Co1 Si2 (#225), Y(Co) by PBEsol on r2SCAN geometries (remark: not checked against measurements) -> defect formation energy of dissolved Y, chemical potentials fixed by bulk Y and bulk Co 4.06 eV
Al1 As1 (#216), knocked-on aluminum atom, struck atom bonded to 4 As, 29.7 eV transferred, single event, 144 atoms per cell, 0 K, initial momentum along [-1 0.15 0.55], 46° off the direction to a bonded atom, As lying 4.6 Å downrange at a lateral offset of 1.1 Å by r2SCAN molecular dynamics -> distance of the primary knock-on atom (PKA) from its initial position at 405.86 fs 5.37 Å, distance of the primary knock-on atom (PKA) from its initial position at 609.39 fs 5.35 Å
Ge(100)(2×1) with 0.5 ML SH and 0.5 ML H paired on each dimer, with SH confined to one side of the row, N atom (in C6H18HfN3; bonded to 2 C and Hf; one of 3 alike) of the adsorbed product of the step S-H* + Hf(NMe2)4 → S-Hf(NMe2)3* + HNMe2, adsorption density 0.78 nm⁻² by HSE06 ΔSCF on r2SCAN+rVV10 geometries (remark: its lab check passed, but had no case like this; the product may have lower forms) -> N 1s core ionization energy (relative to the vacuum level of the surface with no adsorbate, calibrated using one experimental peak) 402.92 eV
C (Fd-3m), Sn on C's site next to a vacancy of C, net spin 1 μB at charge +1 and 2 μB at charge 0 by DD-r2SCAN (remark: from an extrapolated curve; such barriers missed their lab check, and real ones can be far lower) -> classical h⁺ capture barrier (CCD curve crossing, q_initial = 0) 2.47 eV
Al1 N1, nearest-neighbor Hf(Al)–Ge(Al) pair, charge -1, spin 1/2, about Cs symmetry, nucleus: Hf with 4 N at 2.00 to 2.23 Å and 1 Ge at 2.59 Å, part of the defect and with the most spin by hybrid DFT (HSE06) -> integrated spin magnetization in the atom's Voronoi volume 0.369 electrons, s-orbital spin population in the atom's PAW sphere 0.002 electrons, local p-channel spin population (PAW-sphere projection) 0.004 electrons, d contribution to the site's PAW-sphere spin magnetisation 0.279 electrons
clean Al(111), ordered monolayer of the phosphonic acid C2H7O3P (R-PO(OH)2 → RPO3H* + ½ H2, R = ethyl) by rev-vdW-DF2 (remark: this kind of calculation missed its lab check) -> packing density with the lowest energy per molecule among 3.63, 4.15 and 4.84 3.63 molecules/nm²
the gas-phase abstraction WOF4 + SiH3 → WOF3 + SiH3F by CCSD(T)//ωB97X-D3(BJ) (remark: the same calculation in ωB97M-V missed its lab check on transition metals' reaction enthalpies; strong spin-orbit coupling is left out) -> molar reaction enthalpy ΔrH at T = 298 K -87.8 kJ mol⁻¹
gaseous GeF2Br2, name: dibromodifluorogermane by binary-encounter-Bethe (BEB) theory on Hartree-Fock orbitals with an ωB97M-V threshold (remark: this method missed its lab check) -> maximum total ionisation cross section by electron impact 11.0 Å²
Al1 Os1 (#221), Re diffusing by the vacancy mechanism, begun from Re on an Os site and an Os vacancy, lowest pair configuration with Re relocated to an Al site by DFT (r2SCAN) -> QTAIM (Bader) net atomic charge of Re at the saddle point -1.42 e, μ(Re) at the transition state 0 μB, saddle-point relaxation volume 3.6 Å^3, closest Re-Al contact in the saddle-point configuration 2.56 Å, closest Re-Os contact in the saddle-point configuration 2.60 Å
4H-SiC, Ru(Si), 4H polytype, charge +1, spin 1/2, on the hexagonal site of Si, about C1 symmetry, nucleus: Si with 4 C at 1.87 to 1.91 Å, 3.11 Å from the atom with the most spin by DD-PBE0 on HSE06 geometries (remark: sensitive to the k-mesh; rough, as it's sensitive to the k-mesh; the isotropic part lacks core polarization) -> isotropic part of the ²⁹Si hyperfine tensor -18.3 MHz, b(²⁹Si) (A∥ = a + 2b) -2.58 MHz
monoclinic ZrO2 (#14), nearest-neighbor Vac(O)–Ta(Zr) pair, charge 0, spin 1/2, on the O site with 4 Zr at a mean 2.21 Å, about C1 symmetry, nucleus: Zr with 6 O at 2.08 to 2.22 Å, 3.34 Å from the atom with the most spin by DD-PBE0 on HSE06 geometries -> integrated spin magnetization in the atom's Voronoi volume 0.034 electrons
α-quartz GeO2 (P3121), Hf on Ge's site, charge +1, spin 1/2, about C1 symmetry, nucleus: O with 1 Ge at 1.74 Å and 1 Hf at 1.90 Å, 3.05 Å from the atom with the most spin by r2SCAN on HSE06 geometries (remark: in a test radical the isotropic part was over 25% off the all-electron value) -> ¹⁷O isotropic hyperfine coupling constant -10.5 MHz, A_dip(¹⁷O) (A∥ = A_iso + 2A_dip) -13.1 MHz